{"compound": "surface-hydroxylated m-HfO₂(1̄11) (2.3 OH_t and 2.3 OH_br per nm²)", "system": "surface O atom (bonded to 3 Hf, and to Hf of the adsorbate; 1.3 Å below the adsorbate-free surface's top heavy atom) beside the adsorbed product of the step O-Hf(NMe2)3* + O → O-Hf(NMe2)2(NMeCH2)* + OH (earlier: Hf(NMe2)4 binds at O-H and loses NMe2 as HNMe2), areal coverage of 0.76 per square nanometer", "method": "HSE06 ΔSCF on r2SCAN+rVV10 geometries", "remark": "its lab check passed, but had no case like this; the product may have lower forms", "O 1s BE (vs. E_vac of the adsorbate-free surface, one-point calibration to experiment) [eV]": 535.12, "binding energy offset of the oxygen 1s photoemission peak from the substrate's own peak [eV]": -0.07}